amorphous Al2O3 with 7.2 OH per nm², H2O adsorbed on a full inhibitor layer of bis(dimethylamino)dimethylsilane (bound by SiMe2(NMe2)2 + H* → SiC4H12N* + C2H7N; 1.8 per nm²), 1.11 nm² cell by rev-vdW-DF2//r2SCAN+rVV10 (remark: r2SCAN+rVV10 missed its lab check on layers' densities and losses; one patch of a glass that a learned potential made; the slab has a lower form) → adsorption energy of the intact molecule, negative when bound -0.70 eV
OH-terminated amorphous SiO₂ (4.1 OH nm⁻²), MoO2Cl2 adsorbed on a full inhibitor layer of pivalic acid (bound by tBuCOOH + OH* → C5H9O2* + H2O; 2.8 per nm²), 1.45 nm² cell by r2SCAN+rVV10 (remark: not checked against measurements; one patch of a glass that a learned potential made; the slab has a lower form) → adsorption energy of the intact molecule, negative when bound -0.64 eV
OH-terminated amorphous HfO₂ (6.7 OH nm⁻²), tris(dimethylamino)(methyl)silane adsorbed, 1.19 nm² cell by r2SCAN+rVV10 (remark: not checked against measurements; one patch of a glass that a learned potential made) → adsorption energy of the intact molecule, negative when bound -1.25 eV
bare Mo(110) slab, HfCl4 adsorbed on a full inhibitor layer of acetic acid (bound by AcOH → C2H3O* + O* + ½ H2; 3.9 per nm²), less one molecule per cell,, 1.54 nm² cell by optB88-vdW//r2SCAN+rVV10 (remark: not checked against measurements) → adsorption energy of the intact molecule, negative when bound -2.31 eV
amorphous Si3N4 with 4.3 NH2 and 4.3 NH per nm², MoO2Cl2 adsorbed on a full inhibitor layer of benzoic acid (bound by PhCOOH + NH2* → C7H5O2* + NH3; 4.3 per nm²), less one molecule per cell,, 1.16 nm² cell by r2SCAN+rVV10 (remark: not checked against measurements; one patch of a glass that a learned potential made; the slab has a lower form) → adsorption energy of the intact molecule, negative when bound -0.62 eV
bare W(110) slab, triisobutylaluminium adsorbed, 1.48 nm² cell by rev-vdW-DF2//r2SCAN+rVV10 (remark: this method missed its lab check on desorption) → adsorption energy of the intact molecule, negative when bound -2.59 eV
bare Ru(0001), bis(ethylcyclopentadienyl)ruthenium adsorbed on a full inhibitor layer of butanal (bound by butanal → C4H7O* + ½ H2; 3.8 per nm²), less one molecule per cell,, 1.57 nm² cell by rev-vdW-DF2//r2SCAN+rVV10 (remark: not checked against measurements; the inhibitors move aside, over an unknown barrier) → adsorption energy of the intact molecule, negative when bound -0.82 eV
Cu₂O(100) with a bridging OH density of 5.6 nm⁻², as a model of the native oxide on Cu, HfCl4 adsorbed on a full inhibitor layer of ethanol (bound by EtOH + OH* → C2H5O* + H2O; 5.6 per nm²), less one molecule per cell,, 1.43 nm² cell by HSE06-D3(BJ)//r2SCAN+rVV10 (remark: not checked against measurements) → adsorption energy of the intact molecule, negative when bound -1.10 eV
OH-terminated amorphous Ta₂O₅ (4.7 OH nm⁻²), bis(ethylcyclopentadienyl)ruthenium adsorbed on a full inhibitor layer of acetylacetone (enol) (bound by Hacac + OH* → C5H7O2* + H2O; 3.1 per nm²), 1.27 nm² cell by r2SCAN+rVV10 (remark: not checked against measurements; crowded by its periodic images; one patch of a glass that a learned potential made; the slab has a lower form) → adsorption energy of the intact molecule, negative when bound -0.91 eV
bare Cu(111) slab, phenol adsorbed, 0.88 nm² cell by optB88-vdW//r2SCAN+rVV10 (remark: not checked against measurements) → adsorption energy of the intact molecule, negative when bound -0.75 eV
OH-terminated amorphous TiO₂ (4.1 OH nm⁻²), tricarbonyl(trimethylenemethane)ruthenium adsorbed on a full inhibitor layer of pyridine (bound by pyridine + H* → C5H6N*; 1.4 per nm²), 1.46 nm² cell by rev-vdW-DF2//r2SCAN+rVV10 (remark: not checked against measurements; one patch of a glass that a learned potential made; the reference layer relaxed to a lower form) → adsorption energy of the intact molecule, negative when bound -0.61 eV
bare Co(0001), bis(ethylcyclopentadienyl)ruthenium adsorbed on a full inhibitor layer of butanethiol (bound by BuSH → C4H9S* + ½ H2; 6.1 per nm²), less one molecule per cell,, 1.47 nm² cell by r2SCAN+rVV10 (remark: not checked against measurements) → adsorption energy of the intact molecule, negative when bound -0.58 eV
TiN(111) surface with a full O monolayer at bulk-continuation N sites, one in three O present as O-H, HfCl4 adsorbed on a full inhibitor layer of trimethoxy(propyl)silane (bound by Si(nPr)(OMe)3 + H* → SiC5H13O2* + CH4O; 1.8 per nm²), 1.62 nm² cell by rev-vdW-DF2//r2SCAN+rVV10 (remark: not checked against measurements) → adsorption energy of the intact molecule, negative when bound -0.49 eV
monoclinic ZrO₂(1̄11), hydroxylated (4.5 bridging OH per nm²), bis(ethylcyclopentadienyl)ruthenium adsorbed on a full inhibitor layer of butanal (bound by butanal + H* → C4H9O*; 3.0 per nm²), less one molecule per cell,, 1.33 nm² cell by rev-vdW-DF2//r2SCAN+rVV10 (remark: not checked against measurements) → adsorption energy of the intact molecule, negative when bound -0.94 eV